Simulation summary

The (101) surface of Ca3Al2O6 (I4/mmm) (7.2 Å film) was studied in HISS (remark: doubtful: it includes the strain energy of another functional's geometry), where its E_surf equals 1.04 J m-2.
Within HSE06, the rhombohedral LaCrAs₂ (112̄0) surface (No. 166) (8.0 Å film) (remark: doubtful: it includes the strain energy of another functional's geometry) is found to have an E_surf of 1.10 J m-2.
the orthorhombic YRhGe (110) surface (No. 62) (9.1 Å film) was studied in HISS (remark: doubtful: it includes the strain energy of another functional's geometry), where its E_surf equals 1.86 J m-2.
Within r²SCAN, the tetragonal LaSc₅Al₄ (101) surface (No. 123) (13.2 Å film) is found to have an E_surf of 1.44 J m-2.